* monoclinic zinc iron oxide (ZnFe5O9) in P2_1/c, no. 14: r2SCAN+U ΔH_f -1.60 eV per atom